| Compound | Symmetry | System | Method | Electron affinity [eV] | expt. |
|---|---|---|---|---|---|
| α-vanadium(V) oxide | #59 | (1 0 0) surface plane, 5.3-Å-thick slab | HSEsol | 5.47 | V2O5 (Pmmn): electron affinity 6.46 eV |
| orthorhombic ordered Cd₀.₆Zn₀.₄Se₀.₂Te₀.₈ | #44 | (1 0 0) surface plane, 8.8-Å-thick slab | DFT-PBEsol | 3.81 | - |
| tetragonal Mg₂AgAlS₄ | #121 | (1 0 0) surface plane, 14.2-Å-thick slab | DFT-r2SCAN | 4.52 | - |
| orthorhombic ordered In₀.₆Al₀.₄As₀.₈Sb₀.₂ | #44 | (0 1 0) surface plane, 6.4-Å-thick slab | r²SCAN+D3(BJ) | 4.70 | - |
| tetragonal RbNa₂TaSe₄ | #121 | (1 0 0) surface plane, 7.5-Å-thick slab | BEEF-vdW | 3.76 | - |
| tetragonal ordered Mg₀.₇₅Zn₀.₂₅O | #129 | (1 0 0) surface plane, 6.0-Å-thick slab | HISS | 2.43 | - |
| tetragonal CsBr₂ | #139 | (1 1 0) surface plane, 3.4-Å-thick slab | DFT-PBEsol | 3.16 | - |
| Ta2RuNiSi2 | R3m | (11-20) surface, 8.1 Å film | SCAN+rVV10 | 4.44 | - |